First-principles data

[r2SCAN on HSE06 geometries] wurtzite AlN [P63mc, #186], Sc-vacancy pair (Sc_{Al}–V_{N}), charge +2, spin 1/2, about Cs symmetry, nucleus: N with 4 Al at 1.84 to 1.92 Å, 3.65 Å from the atom with the most spin, mean of 2 alike (remark: in a test radical the isotropic part was over 25% off the all-electron value): isotropic part of the nitrogen-14 hyperfine tensor = 8.20 MHz, nitrogen-14 anisotropic hyperfine parameter (A∥ − a)/2 = 2.25 MHz
[DD-PBE0 on HSE06 geometries] wurtzite GaN [P63mc], Ge on Ga's site next to Mn on Ga's site, charge 0, spin 5/2, about C1 symmetry, nucleus: N with 1 Ge at 1.83 Å, 2 Ga at 1.94 to 1.95 Å and 1 Mn at 2.11 Å, 2.11 Å from the atom with the most spin: isotropic part of the nitrogen-14 hyperfine tensor = 1.46 MHz, nitrogen-14 anisotropic hyperfine parameter (A∥ − a)/2 = 0.38 MHz, ¹⁴N NQCC = -1.92 MHz, local spin population from Voronoi analysis = 0.063 electrons